DFT results

[PBE0-D3(BJ)/SMD//B3LYP-D4] H3PO4-mediated hydrolytic cleavage of the Ge–H bond of GeH3-H in water, adduct-free direct pathway, 1 M etchant, 3 added explicit waters (remark: this method missed its lab check): ΔG(separated reactants → reactant complex) at 25 °C = 29.5 kJ mol⁻¹, Gibbs energy of the activated complex minus that of the isolated reactants at 25 °C (Ge–O formation and Ge–H rupture with 2-fold hydrogen transfer) = 155.1 kJ mol⁻¹, G_rel of the product complex (25 °C, reference: infinitely separated reactants) = 24.8 kJ mol⁻¹
[LC-ωPBE-D3(BJ)/SMD//B3LYP-D4] Si(OH)2-Si + H2SO5 reaction (aqueous Si-Si oxidation, Si(100) modeled as an edge of the H-terminated Si10 cage), 3 additional explicit water molecules, 1 M preassociated etchant, stepwise oxidation (remark: this method missed its lab check): ΔG(separated reactants → reactant complex) at 25 °C = 14.9 kJ mol⁻¹, first transition-state free energy with respect to infinitely separated reactants (silicon–oxygen bond formation and hydrogen transfer, 25 °C) = 75.8 kJ mol⁻¹, ΔG of the adduct intermediate with respect to the separate reactants at 25 °C = 47.3 kJ mol⁻¹, free energy of the second transition state (formation of the Si-O bond, cleavage of the Si-Si and O-O bonds and 2 hydrogen transfers) with respect to the isolated reactants at 25 °C = 95.6 kJ mol⁻¹, G_rel of the product complex (25 °C, reference: infinitely separated reactants) = -501.1 kJ mol⁻¹
[LC-ωPBE-D3(BJ)/SMD//B3LYP-D4] Si-N bond breaking by aqueous NH4⁺/HF2⁻ etchant in the Si nitride model cluster Si(OH)2F-NHSiH3, with 3 extra water molecules treated explicitly, 1 mol L⁻¹ preassembled etchant, via an associative pathway (remark: this method missed its lab check): ΔG(separated reactants → reactant complex) at 25 °C = 16.6 kJ mol⁻¹, Gibbs free energy change at 25 °C from the separated reactants to transition state 1 (Si-F bond-forming step) = 45.8 kJ mol⁻¹, ΔG of the first intermediate (adduct) vs. separated reactants at 25 °C = 15.1 kJ mol⁻¹, Gibbs energy ΔG of transition state 2 (transfer of hydrogen) relative to the infinitely separated reactants at 25 °C = 23.1 kJ mol⁻¹, Gibbs free energy of the second intermediate (adduct) relative to the separated reactants at 25 °C = -5.1 kJ mol⁻¹, free energy of the third transition state (Si-N bond breaking) with respect to the isolated reactants at 25 °C = 7.0 kJ mol⁻¹
[ωB97M-V/C-PCM//B3LYP-D4] reaction of HF with Al(OH)2(H2O)–PH2 (model compound for AlP) that cleaves the Al–P linkage in aqueous solution, 1 M etchant, 3 more waters treated explicitly, bond from the metal to the incoming group forms first (remark: this method missed its lab check; includes the metal's uptake of water; the metal may hold too few waters): ΔG(separated reactants → reactant complex) at 25 °C = -24.4 kJ mol⁻¹, ΔG‡(TS1) relative to separated reactants (Al–F formation + 3 H transfers, 25 °C) = 8.5 kJ mol⁻¹, ΔG of the first intermediate (bond unbroken, new non-aqua ligand on the metal) vs. separated reactants at 25 °C = -60.1 kJ mol⁻¹, Gibbs energy ΔG of transition state 2 (transfer of hydrogen) relative to the infinitely separated reactants at 25 °C = -18.8 kJ mol⁻¹, Gibbs free energy of the second intermediate (bond intact, new non-water ligand on the metal) relative to the separated reactants at 25 °C = -107.3 kJ mol⁻¹, G_rel of the product complex (25 °C, reference: infinitely separated reactants) = -131.6 kJ mol⁻¹
[PBE0-D3(BJ)/SMD//B3LYP-D4] hydrolytic cleavage of the titanium–oxygen bond of the TiO2 model compound Ti(OH)3-OTi(OH)3 by H2O in an aqueous medium, extra explicit H2O: 2, medium: pure water, reaction: hydrolysis (remark: this method missed its lab check; includes the metal's uptake of water; the metal may hold too few waters; forms with a further bridge, which can be much lower, were left out): ΔG(separated reactants → reactant complex) at 25 °C = 11.5 kJ mol⁻¹, ΔG‡ (Ti–O cleavage, 25 °C, vs. separated reactants) = 52.0 kJ mol⁻¹, G_rel of the product complex (25 °C, reference: infinitely separated reactants) = 40.1 kJ mol⁻¹
[ωB97M-V/SMD//B3LYP-D4] aqueous-phase rupture of the Zr–O linkage in Zr(OH)3-OZr(OH)3, a cluster mimicking ZrO2, by HF2⁻ in the presence of NH4⁺, via initial addition of the incoming ligand to the metal, 1 M etchant as a preformed complex, 3 added explicit waters (remark: this method missed its lab check; includes the metal's uptake of water; the metal may hold too few waters; forms with a further bridge, which can be much lower, were left out): ΔG(separated reactants → reactant complex) at 25 °C = -66.0 kJ mol⁻¹, Gibbs free energy change at 25 °C from the separated reactants to transition state 1 (Zr-F bond-forming step) = -55.5 kJ mol⁻¹, ΔG of the first intermediate (bond unbroken, new non-aqua ligand on the metal) vs. separated reactants at 25 °C = -120.0 kJ mol⁻¹, G(TS2) − G(separated reactants), Zr–F forming, Zr–O breaking, 25 °C = -86.9 kJ mol⁻¹, Gibbs free energy of the second intermediate (bond intact, new non-water ligand on the metal) relative to the separated reactants at 25 °C = -153.1 kJ mol⁻¹, relative free energy of TS3 (2 H transfers, 25 °C, isolated reactants = 0) = -119.7 kJ mol⁻¹
[r2SCAN-D4/SMD//B3LYP-D4] the aqueous cleavage of the Si-O bond of Si(NH2)(OH)2-OSiH3 (a cluster model of silicon oxynitride) by F⁻ with NH4⁺, 3 further explicit waters, etchant at 1 mol/L, its parts already together, associative path (remark: this method missed its lab check): ΔG(separated reactants → reactant complex) at 25 °C = 6.6 kJ mol⁻¹, Gibbs free energy change at 25 °C from the separated reactants to transition state 1 (Si-F bond-forming step) = 29.4 kJ mol⁻¹, ΔG of the adduct intermediate with respect to the separate reactants at 25 °C = 19.0 kJ mol⁻¹, Gibbs free energy of TS2 (Si–O bond cleavage) relative to the separated reactants at 25 °C = 49.4 kJ mol⁻¹, G_rel of the product complex (25 °C, reference: infinitely separated reactants) = -12.0 kJ mol⁻¹
[LC-ωPBE-D3(BJ)/SMD//B3LYP-D4] reaction of HF with Sc(OH)2(H2O)–OSc(OH)2(H2O) (model compound for Sc2O3) that cleaves the Sc–O linkage in aqueous solution, 1 M etchant, 3 more waters treated explicitly, bond from the metal to the incoming group forms first (remark: this method missed its lab check; includes the metal's uptake of water; the metal may hold too few waters; forms with a further bridge, which can be much lower, were left out): ΔG(separated reactants → reactant complex) at 25 °C = -83.8 kJ mol⁻¹, Gibbs free energy change at 25 °C from the separated reactants to transition state 1 (Sc-F bond-forming step) = -62.2 kJ mol⁻¹, Gibbs free energy change from the separated reactants to the bond-intact intermediate bearing a new non-water ligand on the metal center at 25 °C = -116.4 kJ mol⁻¹, Gibbs free energy of TS2 (Sc–O bond cleavage) relative to the separated reactants at 25 °C = -77.7 kJ mol⁻¹